According to r²SCAN+rVV10, the band of the O-H stretch of hydrogen-bonded OH bonded to Si (one mode per cell) at the reacting site after the step O-H* + MoOCl4 → O-MoOCl3* + HCl on low-cristobalite SiO2(101) (single-silanol coverage: 4.9 nm⁻²) (1.6 nm² cell) (remark: the product may have lower forms) has a d_avg of the bonds involved in the stretching mode of 0.967 Å, a Cartesian IFC between the bonded atoms in the bond direction of 46.2 eV/Å² and a H-bond length d(H···Cl) of 2.28 Å.